Computed values

| crystal | space group | functional | formation energy from the elements [eV per atom] | lab value |
|---|---|---|---|---|
| L12 trinickel silicide | - | DFT (r2SCAN) | -0.44 | formation enthalpy -149 kJ/mol, or -0.386 eV/atom (298 K) |
| intermetallic RbPt2HgTl | I-4m2 | DFT (r2SCAN) | -0.14 | - |
| Zr2TaC3 (zirconium tantalum carbide) | P-3m1 | DFT (PBE) | -0.80 | - |
| intermetallic ThPt2Cu | R-3m | DFT (r2SCAN) | -0.84 | - |